Simulation summary

hafnium zirconium oxide HfZrO4 [Pc], H-La pair (H(i)–La(Hf)), polar orthorhombic phase, Hf and Zr in alternate (001) planes, charge -1, spin 1/2, about C1 symmetry, nucleus: H with 1 O at 1.02 Å, 1 Hf at 2.42 Å and 1 La at 2.46 Å, part of the defect, 2.63 Å from the atom with the most spin by r²SCAN on HSE06 geometries (remark: this charge is never the stable one) => isotropic ¹H HFCC a_iso 37.0 MHz, electron–nuclear dipolar coupling A_dip of ¹H (A∥ = A_iso + 2A_dip) 19.7 MHz, local spin population from Voronoi analysis 0.234 electrons